Calculated properties

* Sc<sub>3</sub>La<sub>3</sub>As<sub>2</sub>S in Cm, #8: AM05 density of states within about 0.4 eV of the Fermi energy 1.147 states/eV per atom
* Hf<sub>2</sub>Ti<sub>5</sub>C<sub>2</sub>N<sub>5</sub> in P-1, #2: DFT-PBEsol density of states within about 0.4 eV of the Fermi energy 0.319 states/eV per atom
* MnAl in Pm-3m, Fe substituting for Mn, 1 in 16: DFT-HSE06 density of states within about 0.4 eV of the Fermi energy 0.302 states/eV per atom, spin polarization near E<sub>F</sub> -51.55 %, net spin magnetic moment per cell 58.03 μ_B, largest atomic spin magnetic moment 4.004 μ_B
* Zn<sub>14</sub>AgHf in Amm2, #38: optB88-vdW density of states within about 0.4 eV of the Fermi energy 0.292 states/eV per atom
* Ru<sub>4</sub>Zr<sub>5</sub>Hf in P4/mmm, #123, Pt substituting for Ru (PtRu) (site 1 of 2), 12.5% Pt: DFT-HSE06 density of states within about 0.4 eV of the Fermi energy 0.458 states/eV per atom
* Ti5Ge3 in P63/mcm: DFT-HSE06 density of states within about 0.4 eV of the Fermi energy 0.432 states/eV per atom
* ScTiPd6 in P4/mmm, neutral Pd vacancy (next to 8 Pd and 4 Ti), 32-atom cell: TM (remark: doubtful) density of states within about 0.4 eV of the Fermi energy 0.492 states/eV per atom
* Ga<sub>3</sub>AuPd<sub>4</sub>Sr<sub>2</sub> in P-4m2, #115: DFT-HSE06 density of states within about 0.4 eV of the Fermi energy 0.380 states/eV per atom
* In<sub>5</sub>NiMg in P4/mmm, #123, Ag substituting for Mg (AgMg), 1 in 4: DFT (LDA) density of states within about 0.4 eV of the Fermi energy 0.444 states/eV per atom
* Zn<sub>2</sub>RhBa in R3m, #160: DFT (LDA) density of states within about 0.4 eV of the Fermi energy 0.517 states/eV per atom
* ErCoGa5 in P4/mmm: DFT-PBEsol (remark: doubtful) density of states within about 0.4 eV of the Fermi energy 1.071 states/eV per atom
* Hf8C5N3 in R-3m, neutral Hf vacancy (next to 3 C and 3 N), 32-atom cell: MS-B86bl density of states within about 0.4 eV of the Fermi energy 0.123 states/eV per atom